* Li₂BeSiS₄ in Pmn2₁: DFT-r2SCAN R(58.4 nm) from TDDFT 9.8 %, R(30.4 nm) from TDDFT 0.20 %, attenuation length at a wavelength of 58.4 nm from time-dependent DFT 20.0 nm, attenuation length at a wavelength of 30.4 nm from time-dependent DFT 370.5 nm, absorption length ratio L_abs(30.4 nm)/L_abs(58.4 nm) 18.5
* anti-NiAs-type rhodium monoboride: DFT (LDA) R(58.4 nm) from TDDFT 20.6 %, R(30.4 nm) from TDDFT 1.97 %, attenuation length at a wavelength of 58.4 nm from time-dependent DFT 6.0 nm, attenuation length at a wavelength of 30.4 nm from time-dependent DFT 12.8 nm
* Sr₂Pd₂Ag in Immm: DFT (LDA) R(58.4 nm) from TDDFT 4.6 %, R(30.4 nm) from TDDFT 1.12 %, attenuation length at a wavelength of 58.4 nm from time-dependent DFT 10.6 nm, attenuation length at a wavelength of 30.4 nm from time-dependent DFT 15.6 nm
* lithium sulfide (Li₂S) in Fm-3m: DFT (LDA) R(58.4 nm) from TDDFT 6.2 %, R(30.4 nm) from TDDFT 0.09 %, attenuation length at a wavelength of 58.4 nm from time-dependent DFT 22.8 nm, attenuation length at a wavelength of 30.4 nm from time-dependent DFT 654.5 nm, absorption length ratio L_abs(30.4 nm)/L_abs(58.4 nm) 28.7
* Os₂AlSi in Fm-3m: DFT (LDA) R(58.4 nm) from TDDFT 34.6 %, R(30.4 nm) from TDDFT 0.85 %, attenuation length at a wavelength of 58.4 nm from time-dependent DFT 7.3 nm, attenuation length at a wavelength of 30.4 nm from time-dependent DFT 33.1 nm
* Cs₂LiAlCl₆ in Fm-3m: DFT (LDA) R(58.4 nm) from TDDFT 13.5 %, R(30.4 nm) from TDDFT 0.39 %, attenuation length at a wavelength of 58.4 nm from time-dependent DFT 10.0 nm, attenuation length at a wavelength of 30.4 nm from time-dependent DFT 182.0 nm, absorption length ratio L_abs(30.4 nm)/L_abs(58.4 nm) 18.1
* Ac₃Al₂S₇ in P6₃: DFT-r2SCAN R(58.4 nm) from TDDFT 7.9 %, R(30.4 nm) from TDDFT 0.38 %, attenuation length at a wavelength of 58.4 nm from time-dependent DFT 10.5 nm, attenuation length at a wavelength of 30.4 nm from time-dependent DFT 134.1 nm, absorption length ratio L_abs(30.4 nm)/L_abs(58.4 nm) 12.7
* Y2In in P63/mmc: DFT (LDA) R(58.4 nm) from TDDFT 0.20 %, R(30.4 nm) from TDDFT 1.24 %, attenuation length at a wavelength of 58.4 nm from time-dependent DFT 82.0 nm, attenuation length at a wavelength of 30.4 nm from time-dependent DFT 14.3 nm
* NbRu3B in Pm-3m: DFT (LDA) R(58.4 nm) from TDDFT 33.6 %, R(30.4 nm) from TDDFT 2.08 %, attenuation length at a wavelength of 58.4 nm from time-dependent DFT 5.3 nm, attenuation length at a wavelength of 30.4 nm from time-dependent DFT 13.8 nm
* Cs₂NaBiBr₆ in Fm-3m: DFT (LDA) R(58.4 nm) from TDDFT 3.5 %, R(30.4 nm) from TDDFT 0.25 %, attenuation length at a wavelength of 58.4 nm from time-dependent DFT 19.1 nm, attenuation length at a wavelength of 30.4 nm from time-dependent DFT 87.4 nm, absorption length ratio L_abs(30.4 nm)/L_abs(58.4 nm) 4.6
* NbAl₃B₈ in P6/mmm: DFT-r2SCAN R(58.4 nm) from TDDFT 34.6 %, R(30.4 nm) from TDDFT 0.72 %, attenuation length at a wavelength of 58.4 nm from time-dependent DFT 9.8 nm, attenuation length at a wavelength of 30.4 nm from time-dependent DFT 28.9 nm
* B19 MoRh in Pmma: DFT-r2SCAN R(58.4 nm) from TDDFT 32.1 %, R(30.4 nm) from TDDFT 3.33 %, attenuation length at a wavelength of 58.4 nm from time-dependent DFT 4.4 nm, attenuation length at a wavelength of 30.4 nm from time-dependent DFT 6.5 nm
* molybdenum monoboride (MoB) in Pnma: DFT-r2SCAN R(58.4 nm) from TDDFT 38.3 %, R(30.4 nm) from TDDFT 1.84 %, attenuation length at a wavelength of 58.4 nm from time-dependent DFT 6.0 nm, attenuation length at a wavelength of 30.4 nm from time-dependent DFT 9.0 nm
* Sr2LaNi in Cmcm: DFT (LDA) R(58.4 nm) from TDDFT 1.9 %, R(30.4 nm) from TDDFT 0.64 %, attenuation length at a wavelength of 58.4 nm from time-dependent DFT 17.2 nm, attenuation length at a wavelength of 30.4 nm from time-dependent DFT 35.3 nm
* chrysoberyl (beryllium aluminate): DFT-r2SCAN R(58.4 nm) from TDDFT 29.6 %, R(30.4 nm) from TDDFT 1.2 %, attenuation length at a wavelength of 58.4 nm from time-dependent DFT 4.5 nm, attenuation length at a wavelength of 30.4 nm from time-dependent DFT 20.8 nm
* silicon diphosphide (SiP₂) in P-42₁m: DFT (LDA) R(58.4 nm) from TDDFT 7.5 %, R(30.4 nm) from TDDFT 0.19 %, attenuation length at a wavelength of 58.4 nm from time-dependent DFT 44.4 nm, attenuation length at a wavelength of 30.4 nm from time-dependent DFT 259.9 nm, absorption length ratio L_abs(30.4 nm)/L_abs(58.4 nm) 5.9